DFT results

DFT (PBE) predicts that pyrite-type PdSe$_{2}$ has a unit cell dimension a of 6.268 Å.
vdW-DF gives a free-standing 2D crystal of SSeTi [#156] (1-layer) (remark: doubtful) an electron work function of 5.52 eV.
DFT (PBE) gives A-type O$_{3}$Y$_{2}$ a calculated VBM–CBM gap of 4.15 eV. When O3Y2 (Ia-3) is measured, the band gap is 5.5 eV.
DFT (r2SCAN) gives a nickel-on-lithium substitution (NiLi) (site 2 of 3) in BrClLi$_{6}$O$_{2}$ [#123] (1 out of 18) (remark: doubtful: differences from other cells or methods may come from unequal k-meshes, smearings or other settings) a highest spin magnetic moment among all atomic sites of 0.780 μB.